Simulation summary

bare W(110), trimethoxy(phenyl)silane adsorbed, 1.13 nm² cell by rev-vdW-DF2//r2SCAN+rVV10 (remark: this method missed its lab check on desorption; crowded by its periodic images) -> molecular adsorption energy (negative if bound) -4.04 eV
amorphous SiO2 with 4.1 OH per nm², reaction O-H* + (O)2Sn(NMe2)2* → (O)3Sn(NMe2)* + HNMe2 (later ligand exchange; following O-H* + Sn(NMe2)4 → O-Sn(NMe2)3* + HNMe2 and then O-H* + O-Sn(NMe2)3* → (O)2Sn(NMe2)2* + HNMe2; the grafted Sn is bonded to two O of the surface), 1.45 nm² cell by rev-vdW-DF2//r2SCAN+rVV10 (remark: not checked against measurements; may be largely strain; one patch of a glass that a learned potential made) -> reaction energy (to the separated products) 0.60 eV, reaction energy (to the adsorbed products, before desorption) -0.71 eV, desorption energy of the gaseous product 1.32 eV
monoclinic Ga$_2$O$_3$, phosphorus at the oxygen position, 3-fold O site with 2 tetrahedral Ga neighbors, q = -1, P off-center after relaxation by HSE06 -> on-site force constant of P (softest direction) 11.7 eV/Å², on-site force constant of P (intermediate direction) 20.8 eV/Å², on-site force constant of P (stiffest direction) 27.7 eV/Å²
Y (P6$_3$/mmc), 1/3[-1-123](11-22) slip by r2SCAN -> slip vector length 6.796 Å
N$_2$O on 1 ML H-capped Si(110) (one H atop each top Si), coverage 0.80 per nm², reacted: split into N2 (unbound) and O (on Si), 1 N-O bond opened by RPBE-D3//r2SCAN+rVV10 (remark: not checked against measurements; other products may be lower) -> reactive adsorption energy from the gas (negative if exothermic) -3.46 eV
rutile TiO$_2$ supercell (16 formula units) with 1 Sn substituting for Ti, stress-free, space group Fmmm by DD-PBE0 on r2SCAN+rVV10 geometries (remark: not checked against measurements) -> theoretical band gap 3.05 eV
the gas-phase dissociative ionization e⁻ + SiCl2Br2 → SiCl2Br + Br⁺ + 2 e⁻ by ωB97M-V//ωB97X-D3(BJ) (remark: not checked against measurements) -> thermochemical threshold energy at 0 K 15.56 eV
gas-phase silylation Ti(N(CH3)2)3Cp + Si2H6 → Ti(N(CH3)2)2(SiH3)Cp + SiH3N(CH3)2 by transition-state theory with Eckart tunneling on ωB97M-V//ωB97X-D3(BJ) (remark: not checked against measurements) -> log10 of the reaction probability per collision (100 °C, high-pressure limit) -25.6, log10 of the reaction probability per collision (200 °C, high-pressure limit) -22.0, log10 of the reaction probability per collision (300 °C, high-pressure limit) -19.6, log10 of the reaction probability per collision (400 °C, high-pressure limit) -17.9
anatase cell of 8 TiO$_2$ units in which strontium replaces 1 of the titanium atoms and fluorine replaces 2 of the oxygen atoms, lowest-energy config. found, stress = 0, SG P-42m, ideal anatase axes, a ≤ b, single domain, const. strain, T = 0 K by PBEsol (remark: the same calculation in r2SCAN+rVV10 missed its lab check) -> mean static permittivity 40.0, static permittivity along a 48.6, static permittivity along b 48.6, static permittivity along c 22.9
RuAl (Pm-3m), free-standing (110) slab, 1.9 nm thick,, 9 ML, T = 300 K, I ∥ [001] by r2SCAN (remark: not checked against measurements; magnetic here, unlike the bulk, perhaps spuriously; functionals differ widely on its moments) -> ballistic conductance per width (Fermi level shifted by -0.2 eV) 30.1 G₀/nm, ballistic conductance per width (Fermi level shifted by -0.1 eV) 29.6 G₀/nm, ballistic conductance per width (Fermi level shifted by +0.1 eV) 27.3 G₀/nm, ballistic conductance per width (Fermi level shifted by +0.2 eV) 23.7 G₀/nm
bare Cu(111) surface, reaction [C2H3O2]* + MoCl5 → Cl* + [C2H3O2]MoCl4* at a full inhibitor layer of acetic acid (bound by AcOH → C2H3O2* + ½ H2; 6.7 per nm²), less one molecule per cell,, 1.48 nm² slab cell, gas phase at 10 Pa by transition-state theory on optB88-vdW//r2SCAN+rVV10 (remark: not checked against measurements; from a constrained structure, not a true saddle; the adsorbed precursor is ionized, so this holds only at about one per cell; the rate leaves out the wait in a deeper state, so may be far too fast; the top may be a constrained point on the way into the layer; with estimated vibrations) -> log10 of the rate constant of the reaction from the adsorbed state in s⁻¹ (400 °C) 7.3
amorphous In-Ga-Zn-O (In:Ga:Zn = 1:3:2), O atom (neighbours Ga at 1.81 Å (which has 4 O), Zn at 1.96 Å (4 O), In at 2.11 Å (5 O)), melt-quench model no. 2, without defects, 1 eV smearing, energy calibration from the experimental ZnO peak position by r2SCAN with half a core hole (remark: not checked against measurements; a learned potential made the glass) -> peak cross-section of the O K-edge absorption (1st of 4 peaks) 0.84 Mb, peak cross-section of the O K-edge absorption (2nd of 4 peaks) 1.04 Mb, peak cross-section of the O K-edge absorption (3rd of 4 peaks) 1.05 Mb, peak cross-section of the O K-edge absorption (4th of 4 peaks) 0.93 Mb
a-Al$_2$O$_3$ with an OH site density of 7.2 sites/nm², reaction O-H* + Ru(EtCp)2 → O-Ru(EtCp)* + EtCpH (Ru(EtCp)2 = bis(ethylcyclopentadienyl)ruthenium) at a full inhibitor layer of bis(dimethylamino)dimethylsilane (bound by SiMe2(NMe2)2 + H* → SiC4H12N* + C2H7N; 1.8 per nm²), 1.11 nm² slab cell, gas phase at 10 Pa by transition-state theory on r2SCAN+rVV10 (remark: not checked against measurements; one patch of a glass that a learned potential made; the slab has a lower form; with estimated vibrations) -> log10 of the net rate per site in s⁻¹, ignoring competing reactions (150 °C) -35.5, log10 of the net rate per site in s⁻¹, ignoring competing reactions (250 °C) -29.2, log10 of the net rate per site in s⁻¹, ignoring competing reactions (350 °C) -24.9
ZnInGaO$_4$ (R3m), bismuth at the zinc position by G0W0 from r2SCAN + r2SCAN relaxation energies (remark: spin-orbit coupling matters here, and is left out; an unsure finite-size correction; the host's gap may be too narrow; not converged with the cell's size; not checked against measurements) -> transition level above valence band (+3/+2) 0.93 eV
PH$_3$* dissociation to PH$_2$* + H* on Si-terminated RhSi(011), a MnP-type structure indexed with b < a < c by r2SCAN+rVV10//rev-vdW-DF2 (remark: the same calculation in rev-vdW-DF2 missed its lab check; the barrier may be too low, as DFT didn't follow the whole path) -> activation barrier from the adsorbed reactant 0.41 eV, energy of the transition state relative to the gas-phase reactant -0.83 eV
Cl at the Σ3 (112)[1-10] symmetric tilt grain boundary in fcc Rh, one solute atom per 0.71 nm² by r2SCAN (remark: not checked against measurements) -> free-surface segregation energy from a substitutional site in bulk Rh (negative if bound) (solute at its most stable site on either fracture surface) -5.33 eV
gas-phase reaction SiH3N(C(CH3)(NCH(CH3)2))(CH(CH3)2) → CH3CH(CH3)NC(CH3)NC(CH3)CH3 + SiH4 by ωB97M(2)//PBE0-D3(BJ) (remark: the same calculation in ωB97M-V missed its lab check on main-group barriers) -> activation enthalpy at 298 K (one step) 234.6 kJ/mol
gaseous SeHEt⁻, doublet, in loosely held pieces, anion of: ethylhydridoselenium by ωB97X-D3(BJ) (remark: the ion is at best metastable) -> zero-point energy 1.795 eV
reaction MeCpH* → (MeCp)* + H* on Sc/Si-terminated ScSi(010) (axes c < a < b), MeCpH: 1-methylcyclopentadiene by rev-vdW-DF2 (remark: not checked against measurements) -> reaction energy (each species adsorbed separately) -1.09 eV
wurtzite GaN doped with 25% B on the cation sites, stress-free, single Ga$_{36}$B$_{12}$N$_{48}$ special quasirandom structure, collective polarization reversal through the hexagonal-BN-like intermediate by r2SCAN+rVV10 -> spontaneous polarization (half the charge switched along c) 144.7 μC/cm², mean travel of the anions relative to the cations 1.197 Å, effective charge of an anion over its travel -2.96 e
monoclinic HfO$_2$, iridium at the hafnium position, N↑ − N↓ equivalent to 1 μB at q = 0 and 0 μB at q = -1 by r2SCAN -> mass-weighted displacement ΔQ between the charge states (0/-1) 1.98 amu^½ Å, largest displacement of an atom between the charge states (0/-1) 0.14 Å
pristine Ru(0001), N atom (in C6H18N3Sn; bonded to 2 C and Sn, and to Ru of the surface; one of 2 alike) of reacted Sn(NMe2)4 (split into C6H18N3Sn (on Ru) and C2H6N (on Ru)), coverage 0.99 × 10¹⁴ cm⁻² by r2SCAN on r2SCAN+rVV10 geometries (remark: other products may be lower) -> Bader charge of N (ground state) -1.19 e, Bader charge of N (with the core hole, counting its charge) -1.18 e, adsorbate's gain of Bader electrons with the core hole (which overstates the charge transfer) 0.68
beta-PdCl2 (R-3) by rev-vdW-DF2 (remark: not checked against measurements; counts from a falsely ferromagnetic state of an element; has imaginary modes) -> harmonic free energy of formation at 200 °C (from solid Pd and Cl2 gas at 1 bar) -0.333 eV/atom, harmonic free energy of formation at 300 °C (from solid Pd and Cl2 gas at 1 bar) -0.279 eV/atom, harmonic free energy of formation at 400 °C (from solid Pd and Cl2 gas at 1 bar) -0.226 eV/atom
dissociation of adsorbed Si$_2$H$_6$ into 2 adsorbed SiH$_3$ on the Si-terminated TaSi$_2$(10-12) surface by rev-vdW-DF2 (remark: this method missed its lab check; it probably has a faster way to split; no saddle, as the path falls straight to the products) -> energy of the proposed path's top relative to the gas-phase reactant -1.22 eV
SiO$_2$ film on the Si(001) substrate, O atom (bonded to 1 Si at 1.64 Å and 1 As at 1.80 Å with an angle of 134°; bonded to the added As; 1.9 Å into the amorphous SiO2 from the interface) at a Si dangling bond (backed by three O) with As in place of the Si (charge 0; 3.0 Å into the amorphous SiO2 from the interface) in a stack by HSE06 ΔSCF (remark: atoms' shifts narrowly missed their lab check; one small model of the interface) -> core-level O 1s binding-energy shift (relative to the same atom without the defect) -0.49 eV
V substituting for Mo in a free-standing 2H-MoSe$_2$ monolayer by r2SCAN+rVV10 (remark: such values missed their lab check) -> transition level above valence band (+1/0) -0.22 eV, transition level below conduction band (+1/0) 1.79 eV, transition level relative to the vacuum level (+1/0) -5.80 eV, transition level above valence band (0/-1) 0.50 eV, transition level below conduction band (0/-1) 1.07 eV, transition level relative to the vacuum level (0/-1) -5.08 eV
freestanding Hf$_{0.5}$Zr$_{0.5}$O$_2$ membrane with (110) faces and 6 cation layers, derived from the tetragonal P42/nmc polymorph, indexing cell: 3.6 × 3.6 × 5.2 Å, cation order: alternating Hf/Zr planes, HCl coverage: 2 per 26 Å² cell on each face by PBEsol on r2SCAN+rVV10 geometries (remark: not checked against measurements; it may have no barrier to the lower form; only metastable) -> surface energy (mean of both faces, relative to the crystal and free HCl at 0 K) -0.03 J/m², energy relative to the bulk monoclinic (P21/c) phase and free HCl at 0 K 99.2 meV per cation, energy change from the bare film (per HCl taken up, negative if favorable) -1.547 eV
the gas-phase ion-pair formation e⁻ + MoCl4(NMe2) → MoCl3(NMe2)⁺ + Cl⁻ + e⁻ by PBE0-D3(BJ)//ωB97X-D3(BJ) (remark: not checked against measurements) -> thermochemical threshold energy at 0 K 6.25 eV
polar o-phase (Pca21) HfO$_2$ containing uncompensated O vacancies at a site concentration of 1.56%, (111) film at 0% biaxial strain, Hf32O63 cell, uniform polarization reversal through the tetragonal structure by r2SCAN+rVV10 (remark: not checked against measurements) -> switching barrier 83.5 meV per formula unit, energy of the reversed state relative to the start, with the dopants left in place 0.0 meV per formula unit, spontaneous polarization (half the charge switched along c) 54.6 μC/cm², spontaneous polarization (normal to the film) 31.9 μC/cm²
bond-breaking step NH$_3$* → NH$_2$* + hydrogen adatom on molybdenum (110) with a preadsorbed CO density of 12.5 nm⁻², lateral cell area: 1.12 nm² by r2SCAN+rVV10//rev-vdW-DF2 (remark: the same calculation in rev-vdW-DF2 missed its lab check on clean surfaces' barriers; any barrier to entering the layer is left out) -> energy of the transition state relative to the gas-phase reactant -0.24 eV
amorphous In-Ga-Zn-O (In:Ga:Zn = 1:3:6), Ga atom (neighbours O at 1.85, 1.88, 1.92 and 2.02 Å; H at 1.85 Å; nearest metal Zn at 2.86 Å; 1.85 Å from the defect) at an O vacancy holding one H (charge 0; as H on metal; the missing O was bonded to 1 In, 1 Ga and 2 Zn; nearest metals Zn at 1.7 Å, Zn at 1.9 Å, Ga at 2.2 Å, In at 2.3 Å and Zn at 2.8 Å) by HSE06 on r2SCAN geometries (remark: not checked against measurements; a learned potential made the glass; it may ionize in a larger cell; this method's Ga and In couplings were 30 to 70% too small in two measured radicals; the isotropic part lacks core polarization; this form is never the stable one in HSE06) -> isotropic ⁶⁹Ga hyperfine coupling 222 MHz, principal ⁶⁹Ga hyperfine value (smallest in size) 208 MHz, principal ⁶⁹Ga hyperfine value (middle in size) 209 MHz, principal ⁶⁹Ga hyperfine value (largest in size) 250 MHz
dipolar dissociation (DD) of an isolated TiH$_3$(SH) molecule by electron impact to give SH⁻ and isomerized TiH$_3$⁺ by r2SCAN-D4//ωB97X-D3(BJ) (remark: not checked against measurements) -> thermochemical threshold energy at 0 K 8.44 eV